Simulation summary

compound; space group; case; method; remark; defect formation enthalpy ΔH_f [eV]
GeSiO4; C2221; neutral O interstitial, 24-atom cell, from the pure elements; r2SCAN; doubtful: it includes the strain energy of another functional's geometry; 1.90
Na₂ThF₆; No. 189; neutral thorium-on-sodium antisite defect, relative to the pure elements, supercell of 27 atoms; r2SCAN; -; 3.47
SnGe2SiO8; P2; neutral O vacancy (next to 2 Ge and 1 Sn), 24-atom cell, from the pure elements; MACE-MPA-0 (machine-learned potential); -; 4.34
InGaZnO₄; No. 160; neutral gallium-on-indium antisite defect, relative to the pure elements, supercell of 28 atoms; PBE; doubtful: it includes the strain energy of another functional's geometry; -0.54
ordered InP₀.₅As₀.₅; No. 156; neutral phosphorus-on-indium antisite defect (next to 1 As and 3 P), relative to the pure elements, supercell of 36 atoms; PET-OMat-S+D3(BJ) (machine-learned potential); -; 2.12
ordered Mg₀.₂₅Zn₀.₇₅O; No. 6; neutral vacant oxygen site (site 4 of 4), relative to the pure elements, supercell of 32 atoms; PBE; doubtful: it includes the strain energy of another functional's geometry; 4.38
L12 Ag₃In; -; neutral indium self-interstitial, In-rich environment, 32 atoms per supercell; PBE; -; 1.90
A15 Ti₃Ir; -; neutral vacant titanium site, Ti-rich environment, 32 atoms per supercell; PET-MAD-S 1.6 (machine-learned potential); -; 2.43
ordered GaSe₀.₅S₀.₅; -; neutral selenium-on-sulfur antisite defect in a sheet, relative to the pure elements, supercell of 48 atoms; AM05; doubtful: it includes the strain energy of another functional's geometry; 0.02
Cd₃SSeTe; No. 156; neutral vacant cadmium site (next to 3 Se and 1 Te), relative to the pure elements, supercell of 24 atoms; PBE; -; 2.70
ordered Cd₀.₂₅Zn₀.₇₅S; No. 156; neutral vacant cadmium site, relative to the pure elements, supercell of 32 atoms; MACE-MPA-0 (machine-learned potential); -; 2.86
HfS₂; No. 186; neutral hydrogen interstitial defect, Hf-rich environment, 24 atoms per supercell; PBEsol; doubtful: it includes the strain energy of another functional's geometry; 0.64
Pt; No. 225; neutral hydrogen interstitial defect, relative to the pure elements, supercell of 27 atoms; PBEsol; -; 0.48
chalcopyrite MgSiN₂; No. 122; neutral nitrogen self-interstitial, relative to the pure elements, supercell of 32 atoms; LDA; doubtful: it includes the strain energy of another functional's geometry; 3.75
3C-SiC; F-43m; neutral H interstitial, 32-atom cell, C-rich; MACE-MPA-0 (machine-learned potential); -; 1.83
Ga₂NAs; No. 115; neutral vacant gallium site, relative to the pure elements, supercell of 32 atoms; PBE+D3; doubtful: it includes the strain energy of another functional's geometry; 1.22
CsYCdSe₃; No. 63; neutral vacant selenium site (4-fold site), relative to the pure elements, supercell of 36 atoms; MACE-MPA-0+D3(BJ) (machine-learned potential); -; 2.73
Ge₂SiN₄; No. 9; neutral silicon-on-germanium antisite defect (site 2 of 2), relative to the pure elements, supercell of 28 atoms; LDA; doubtful: it includes the strain energy of another functional's geometry; -1.99
BAlSbAs; No. 1; neutral vacant aluminum site (site 3 of 4), relative to the pure elements, supercell of 48 atoms; AM05; doubtful: it includes the strain energy of another functional's geometry; 1.34
ordered MgTe₀.₂₅Se₀.₇₅; No. 160; neutral vacant selenium site (site 1 of 3), (0001) biaxial strain ε = -3% (indexed on the ordered crystal's axes), 32 atoms per cell, elemental reference states; PBEsol+D3(BJ); doubtful: it includes the strain energy of another functional's geometry; 4.24
Zr₈C₃N₅; No. 1; neutral vacant nitrogen site (site 5 of 5), relative to the pure elements, supercell of 32 atoms; r2SCAN; doubtful: it includes the strain energy of another functional's geometry; 3.52
CaCuP; No. 194; neutral copper-on-phosphorus antisite defect, relative to the pure elements, supercell of 24 atoms; LDA; -; 3.25
4H-BaRuO₃; -; neutral vacant ruthenium site, relative to the pure elements, supercell of 40 atoms; MACE-MPA-0 (machine-learned potential); -; 1.22
rock-salt ScN; -; neutral fluorine interstitial defect, Sc-rich environment, 32 atoms per supercell; PBE; -; 1.14